Simulation summary

Crystal; System; Functional; Remark; Fermi contact hyperfine constant of ⁷⁵As [MHz]; b(⁷⁵As) (anisotropic hf term, A∥ = a + 2b) [MHz]
cubic gallium(III) arsenide; Ga-Te pair (Ga_As–Te_As), charge 0, spin 1/2, about Cs symmetry, nucleus: As with 4 Ga at 2.45 to 2.46 Å, 4.1 Å from the atom with the most spin, mean of 2 alike; r2SCAN on HSE06 geometries; "the isotropic part lacks core polarization; in a test radical the isotropic part was over 25% off the all-electron value"; 30.4; 14.2